Simulation summary

Calculations on Ir2 S1 Sb2 Te1 (No. 4) with LDA (VWN) (remark: doubtful: it includes the strain energy of another functional's geometry) yield a ΔH_mix relative to IrSbTe (P213) and IrSbS (P213) of 69.91 meV atom⁻¹.